Simulation summary

r2SCAN gives orthorhombic BaLaAu10 (Pmmm) a mean ε2 over 800–2500 nm (interband only, no Drude term) of 27. r2SCAN predicts that tetragonal TbZnSn2 (P4/nmm) has a mean ε2 over 800–2500 nm (interband only, no Drude term) of 28.